Calculated properties

- LaNi₂P₂ (I4/mmm), P = 5 GPa: MS0 DOS within ~0.2 eV of EF 0.350 states/eV per atom